WSTe (C2/m)
functional: HSE06
electronic density of states near the Fermi level (within about 0.2 eV): 0.224 states/eV per atom

HfCo3Zn2 (P4/mmm)
functional: HSE06
remark: doubtful: the cell isn't fully relaxed
electronic density of states near the Fermi level (within about 0.2 eV): 0.286 states/eV per atom
spin polarisation in the vicinity of the Fermi level: 0.17 %
maximum site-projected spin moment: 2.018 Bohr magnetons

RuIrGeSi (P4mm)
functional: SG4
electronic density of states near the Fermi level (within about 0.2 eV): 0.481 states/eV per atom
average Fermi velocity: 4.877 10⁵ m/s

V2ZnCu (P4mm)
functional: rev-vdW-DF2
electronic density of states near the Fermi level (within about 0.2 eV): 0.991 states/eV per atom
average Fermi velocity: 3.245 10⁵ m/s

Ti3MoRu2 (P4/mmm)
functional: r2SCAN+rVV10
electronic density of states near the Fermi level (within about 0.2 eV): 0.652 states/eV per atom

PbGe4 (R3m)
functional: optB88-vdW
electronic density of states near the Fermi level (within about 0.2 eV): 0.117 states/eV per atom

AlBAsSb (Pmm2)
functional: r2SCAN
electronic density of states near the Fermi level (within about 0.2 eV): 0.036 states/eV per atom

LaIrZn (P-6m2)
functional: rev-vdW-DF2
electronic density of states near the Fermi level (within about 0.2 eV): 0.493 states/eV per atom
average Fermi velocity: 4.168 10⁵ m/s
VRH shear modulus G: 14.76 GPa
aggregate Young's modulus Y (VRH): 42.13 GPa
stiffness matrix element C11: 139.2 GPa
stiffness matrix element C12: 130.8 GPa

AuBO2 (I-42d)
functional: SCAN+rVV10
electronic density of states near the Fermi level (within about 0.2 eV): 0.402 states/eV per atom

Au2In2PdSb (R3m)
functional: PBEsol
electronic density of states near the Fermi level (within about 0.2 eV): 0.422 states/eV per atom

LaNiGa (P-6m2)
functional: LDA
electronic density of states near the Fermi level (within about 0.2 eV): 0.813 states/eV per atom
average Fermi velocity: 4.043 10⁵ m/s

SrCaPt2Ga (Imm2), -0.5% biaxial strain in the (010) plane
functional: optB88-vdW
electronic density of states near the Fermi level (within about 0.2 eV): 0.397 states/eV per atom